Calculated properties

crystal & space group & case & method & strain energy per atom [meV per atom] & uniaxial stress σ (positive in tension) [GPa] \\
\hline
tetragonal niobium arsenide & I41md & -2.25% [110] uniaxial strain, lateral dimensions fixed & r²SCAN & 11.50 & -9.571 \\